Simulation summary

SiGe7 (P3m1) was studied in PET-OMAD-S (machine-learned potential), where its softest optical mode frequency at q = 0 (negative if unstable) equals 49.46 cm-1.